DFT results

[DFT-r2SCAN] ZnIrF6 [P-31c]: mean Bader charge (Zn) = 1.57 e, mean Bader charge (Ir) = 2.20 e, mean Bader charge (F) = -0.63 e